At the TASK level, interstitial H near the interface of amorphous Al2O3 on amorphous InGa3Zn2O8 (6.4 Å into the amorphous InGa3Zn2O8 from interface 1, bonded to 1 O at charge +1, bonded to 2 Zn at charge -1) (remark: one site in one model; the glass itself may hold the carrier; the same calculation in HSE06 missed its lab check) shows a thermodynamic transition level ε(+1/-1) relative to the valence band maximum of amorphous InGa3Zn2O8 of 2.70 eV.

According to r²SCAN, missing O atom near the interface of amorphous HfO2 with amorphous InGa3Zn2O8 (0.2 Å into the amorphous HfO2 from interface 1, at a site bonded to 2 Hf + 1 In) (remark: one site in one model; one charge is only metastable; includes a wider rearrangement of the stack; a lower structure may be missing; the same calculation in HSE06 missed its lab check) has a thermodynamic transition level ε(+2/0) relative to the valence band maximum of amorphous InGa3Zn2O8 of 2.97 eV.